MACE-MPA-0 (machine-learned potential) run on cubic Fe9Co7 in Pm-3m, #221, -1.6% uniaxial strain along [110] finished: energy relative to the unstrained cell = 2.757 meV/atom, uniaxial stress, positive in tension = -4.661 GPa